Computed values

1. TiSi6C7 in R3m, -1.5% biaxial strain in the (0001) plane: MACE-MPA-0 (machine-learned potential) volume 11 Å³/atom
2. OsIrS4 in P2/m, at 1 GPa: rVV10 volume 18 Å³/atom